Calculated properties

r2SCAN predicts that the (101̄) surface of Zr₂NiGe₂ (C2/m, monoclinic) (NM calculation) has a workfunction of 3.95 eV.

r2SCAN predicts that BaGe₂P₂ (P4₂mc, tetragonal) has a calculated E_g (direct) of 0.96 eV.

r2SCAN predicts that Pb2SiO6 (Ibam) has a V/N of 16.7 Å³/atom.

HSE06 predicts that Ba2SrTeO6 (R-3) has a formation energy from the elements of -2.37 eV atom⁻¹.

r2SCAN+rVV10 predicts that the (112̄0) surface of wurtzite magnesium telluride has a surface energy σ of 0.44 J m⁻².

r2SCAN gives Ta₇Mo₅ (Cmmm, orthorhombic) a calculated density of 14.29 g cm⁻³, an energy relative to competing phases of 59 meV/atom, a cohesion energy of 7.11 eV atom⁻¹ and a DOS at the Fermi level of 0.77 per eV per atom.

r2SCAN gives Ta₄₄WB₉₀ (C2/m, monoclinic) a formation energy from the elements of -0.67 eV atom⁻¹.

r2SCAN+rVV10 predicts that Ti₃PdZn₂ (P4mm, tetragonal) has a formation energy from the elements of -0.35 eV atom⁻¹.

r2SCAN gives the (111) surface of ZrRhAs (F4̄3m, cubic) (remark: may be polar) a surface energy σ of 1.94 J m⁻².

band alignment (HSE06, as a correction to r2SCAN+rVV10) gives the (0001) surface of As₂Te₂S (R3̄m, rhombohedral) an energy difference E_C − E(H⁺/H₂) at pH 7 (HSE06, vacuum scale) of 0.25 eV, a VBM offset below the O₂/H₂O redox level at pH 7 (HSE06) of -0.64 eV and a limiting overpotential available for splitting neutral water on the most stable crystal face at the HSE06 level of -0.64 eV.

r2SCAN+rVV10 predicts that NiSc₇Br₁₂ (R3̄, rhombohedral) has a calculated band gap of 0.28 eV.

r2SCAN predicts that Mg₂ZnO₃ (Immm, orthorhombic) has a net magnetization of 0.00 μ_B/atom.

r2SCAN predicts that interstitial H in ZnBeGe2N4 (I-4) (remark: may include the filling of a band) has a binding energy E_b of one inserted H atom of -2.70 eV.

an optimally tuned hybrid (PBE-based) gives SrB₂O₄ (strontium metaborate) (Pbcn, orthorhombic) a tuned short-range Fock exchange fraction α of 36.5 % and a position variance ⟨r²⟩ − ⟨r⟩² of the tuning Wannier function of 1.11 Å².

r2SCAN predicts that Ta₃Co₃C (Fd3̄m, cubic) has a formation energy from the elements of -0.30 eV atom⁻¹.

r2SCAN+rVV10 predicts that (H₃O)₄HfWF₁₂ (C2/m, monoclinic) has a V/N of 9.6 Å³/atom.